Computed values

hybrid DFT (HSE06) gives Mo incorporated on the Mg sublattice in MgZnO2 (magnesium zinc oxide) (space group No. 26) (alloy with ordered site occupancies) (remark: a further charge may be stable) a highest stable charge state of 4 e and a lowest value of q among the stable charge states of 0.00 e.
r2SCAN+rVV10 with HSE06 band edges predicts that Li on Zn's site in MgZnSe2 (space group P-4m2) (an ordered alloy) (remark: a further charge may be stable; this method missed its lab check) has a highest stable charge state of 0.00 e and a lowest value of q among the stable charge states of -1 e.
DD-RSH-CAM gives Ag incorporated on the Be sublattice in α-beryllium oxide (remark: the carriers may be the host's own; a charge may not be stable; a further charge may be stable; this method missed its lab check) a highest stable charge state of 3 e.
hybrid DFT (HSE06) gives a Fe interstitial in α-antimony telluride (remark: a lower state may be missing; a further charge may be stable; this method missed its lab check) a highest stable charge state of 2 e and a lowest value of q among the stable charge states of 0.00 e.
hybrid DFT (HSE06) predicts that Ba on Ta's site in Ta3N5 (space group Cmcm) (on the 4c site with 6 N neighbours at a mean 2.08 Å) (remark: a further charge may be stable) has a highest stable charge state of 1 e and a lowest value of q among the stable charge states of -3 e.
DD-RSH-CAM predicts that a K interstitial in zinc-blende ZnS (remark: a lower state may be missing; a further charge may be stable; this method missed its lab check) has a highest stable charge state of 1 e and a lowest value of q among the stable charge states of 0.00 e.
r2SCAN with HSE06 band edges gives I incorporated on the P sublattice in B3 aluminum phosphide (remark: a further charge may be stable) a highest stable charge state of 2 e and a lowest value of q among the stable charge states of 0.00 e.
hybrid DFT (HSE06) predicts that Mn on Si's site in Si2CN4 (space group Aea2) (remark: this method missed its lab check) has a highest stable charge state of 1 e and a lowest value of q among the stable charge states of -2 e.
DD-RSH-CAM predicts that K incorporated on the Ce sublattice in ceria (CeO2) has a highest stable charge state of 1 e and a lowest value of q among the stable charge states of -3 e.
r2SCAN with HSE06 band edges predicts that Ru incorporated on the Ba sublattice in rhombohedral barium titanate (remark: a further charge may be stable) has a highest stable charge state of 4 e.